First-principles data

[HSE06] Zn5SeTe4 (I-4, No. 82): mean atomic volume = 27.8 Å³ per atom
[HSE06] Ba2GaNbO6 (P4/mmm, No. 123): mean atomic volume = 13.2 Å³ per atom
[PBE+U] Ba3Ta2CrO9 (C2/m): mean atomic volume = 14.3 Å³ per atom
[r2SCAN] Be2Zn2STe3 (Pmm2, No. 25), at 1 GPa: mean atomic volume = 22.9 Å³ per atom